crystal & system & method & remark & H/D isotope effect on diffusivity (D$_{H}$/D$_{D}$) at 100 °C & H/D isotope effect on diffusivity (D$_{H}$/D$_{D}$) at 200 °C & H/D isotope effect on diffusivity (D$_{H}$/D$_{D}$) at 300 °C & H/D isotope effect on diffusivity (D$_{H}$/D$_{D}$) at 400 °C \\
\hline
interstitial H in amorphous In-Ga-Zn oxide (In:Ga:Zn = 2:1:1) & 171-atom sample no. 7 & r²SCAN + transition-state theory & a learned potential made the glass; not checked against measurements & 1.4 & 1.4 & 1.4 & 1.4 \\